formula & space group & case & theory & remark & result \\
\hline
tetragonal CaHgPb$_{2}$ & P4/mmm, no. 123 & - & r2SCAN & - & net magnetic moment μ 0.00 μB/atom \\
orthorhombic ClSeY & Pmmn, no. 59 & - & an optimally tuned hybrid with spin-orbit coupling & - & computed band gap 3.99 eV \\
alpha-GeTe & R3m, no. 160 & - & G0W0 from r2SCAN (with r2SCAN's spin-orbit coupling added) & - & computed minimum direct band gap (G0W0+SOC) 0.91 eV; computed minimum direct gap minus fundamental gap from G0W0 with spin-orbit coupling 0.29 eV \\
tetragonal B$_{2}$CdH$_{8}$ & P$\bar{4}$n2, no. 118 & - & r2SCAN & - & E$_{f}$ -0.04 eV per atom \\
tetragonal AtOSm & P4/nmm, no. 129 & - & HSE06 & 4f levels left out & computed minimum direct band gap 3.99 eV \\
K2PbF6 & P31c & - & r2SCAN & - & d$_{h}$ 31.2 pC/N; maximum shear piezoelectric coefficient 9.1 pC/N; k²_max (thickness-shear mode) 1.9 % \\
orthorhombic IOSb & Cmce, no. 64 & - & vdW-DF3-opt2 & - & volumetric mass density 6.22 g/cm³; energy above the convex hull of competing phases 16 meV/atom \\
hexagonal Be$_{3}$Co$_{2}$Sc & P6/mmm, no. 191 & - & r2SCAN & - & mean atomic volume 11.1 Å³ per atom \\
cubic AlAuTi & F$\bar{4}$3m, no. 216 & - & PBEsol & - & net magnetic moment μ 0.00 μB/atom \\
orthorhombic Ba$_{2}$N$_{2}$PtRh & Pmmm, no. 47 & - & phonons alone in r2SCAN, at 300 K & - & r2SCAN electron mean free path at room temperature 28.3 nm \\
ZrRuBi & F-43m & - & PBEsol & - & phonon-limited electrical resistivity at room temperature in the lowest-resistivity direction 55.25 μΩ-cm; electrical resistivity anisotropy ratio (max/min) 1.00; phonon-limited electrical resistivity at 77 K from the Ziman formula 9.88 μΩ-cm; relative temperature coefficient of the electron-phonon resistivity, d(ln ρ)/dT, at room temperature 0.35 % per K; τ$_{Drude}$(300 K) 5.2 fs; plasma frequency (PBEsol) 4.11 eV \\
trigonal Ag$_{2}$MnP$_{2}$ & P$\bar{3}$m1, no. 164 & - & r2SCAN & - & rms group velocity of electrons at the Fermi energy 6.94 10⁵ m/s; majority-minus-minority spin difference in the squared Drude plasma frequency Δ(ω_p²) 12.8 eV² \\
tetragonal Ba$_{4}$GeTe$_{2}$ & I$\bar{4}$2d, no. 122 & temperature: 300 & Boltzmann equation in PET-MAD, on a structure that the potential relaxed and DFT didn't & - & average lattice thermal conductivity at room temperature from the Boltzmann transport equation with a machine-learned potential 0.78 W m⁻¹ K⁻¹; MLIP-BTE lattice thermal conductivity κ$_{L}$ in the best-conducting direction at room temperature 0.78 W m⁻¹ K⁻¹; phonon thermal conductivity κ$_{ph}$ in the direction where it is lowest, from the Boltzmann equation with an ML potential at room temperature 0.78 W m⁻¹ K⁻¹; max/min LTC anisotropy at room temperature (MLIP-BTE) 1.00; mean lattice contribution to the thermal conductivity at room temperature with all elements monoisotopic (Boltzmann equation, machine-learnt potential) 0.79 W m⁻¹ K⁻¹; mean relative phonon linewidth at room temperature (BTE, machine-learning potential) 2.3 % \\
hexagonal AcBr$_{6}$Y & P$\bar{6}$, no. 174 & - & r2SCAN+rVV10 & - & E$_{f}$ -2.22 eV per atom \\
monoclinic Ag$_{2}$Mo$_{3}$O$_{12}$Se & P2$_{1}$/c, no. 14 & - & r2SCAN & - & volumetric mass density 5.11 g/cm³; energy above the convex hull of competing phases 4 meV/atom; cohesive energy (E$_{coh}$) 4.85 eV per atom \\
hexagonal BaPt & P6$_{3}$/mmc, no. 194 & - & r2SCAN & - & bandwidth of hyperbolic dispersion 0.18 eV; chroma 6; L* 63; redness (a*) 3; b* value -5; minimum ħω_p over polarizations 2.23 eV \\
tetragonal AlLiO$_{2}$ & I$\bar{4}$2d, no. 122 & - & HSE06 & - & computed band gap 6.96 eV \\
orthorhombic CaZn$_{2}$ & Imma, no. 74 & - & PBEsol & - & phonon-limited electrical resistivity at room temperature in the lowest-resistivity direction 17.81 μΩ-cm; electrical resistivity anisotropy ratio (max/min) 1.33; line resistivity at 8 nm linewidth and 300 K (square cross-section) 35.0 μΩ-cm \\
hexagonal B$_{3}$LiRh$_{6}$Si & P$\bar{6}$m2, no. 187 & - & linear response in PBEsol & - & λ$_{e}$-ph 0.49 \\
cubic CuGa$_{2}$Li & Fm$\bar{3}$m, no. 225 & - & r2SCAN & - & volumetric mass density 6.37 g/cm³; energy above the convex hull of competing phases 80 meV/atom; cohesive energy (E$_{coh}$) 2.98 eV per atom; N(E$_{F}$) 0.23 per eV per atom \\
Ba2CaCl6 & P-62m & - & r2SCAN & without LO-TO splitting & highest-frequency Γ mode without LO–TO splitting 237 1/cm \\
KMo4S8 & P-1 & - & r2SCAN+rVV10 & - & spin polarization of the current (negative for minority spin) 0.0 %; rms group velocity of electrons at the Fermi energy 3.48 10⁵ m/s; lowest plasma frequency ω$_{p}$ along any direction 0.10 eV; resistivity scaling figure of merit ρ$_{0}$ × λ 82.3 10⁻¹⁶ Ω m²; ρλ along the best axis 28.7 10⁻¹⁶ Ω m²; maximum Drude plasma frequency 2.48 eV \\
orthorhombic Bi$_{3}$Hf$_{2}$Ni$_{3}$ & Imm2, no. 44 & - & r2SCAN with spin-orbit coupling & - & Fermi-surface-averaged spin splitting in r²SCAN 125 meV \\
Hg3Te2S & Imm2 & temperature: 300, doping: 20 & scattering in proportion to the density of states in r2SCAN with spin-orbit coupling & - & S (n-type, 10²⁰ cm⁻³, 300 K, τ ∝ 1/DOS) -1 uV/K; thermopower at p = 10²⁰ cm⁻³ and T = 300 K with a scattering rate proportional to the density of states 35 uV/K \\